DFT results

compound & system & functional & Wiberg bond order from Co to the ligand's phosphoryl O & lowest Co–OH2 Wiberg bond index & highest WBI among the Co–H2O bonds \\
\hline
[Co(H$_2$PO$_4$)(H$_2$O)$_5$]+ in water & octahedral, quartet, ligand bound by 1 phosphoryl O, protonated at phosphoryl O ×2; ligand, in any protonation state: phosphate & ωB97M-V/SMD//B3LYP-D4 with no outer waters & 0.19 & 0.15 & 0.16 \\